Calculated properties

Calculations on tetragonal MgCu2SiTe4 in I-42m, tetragonal with a model fitted to full electron-phonon transport (PBEsol, on bands fitted to HSE06's, with spin-orbit coupling) yield a peak n-type power factor (PF) of 18 μW/(cm K²).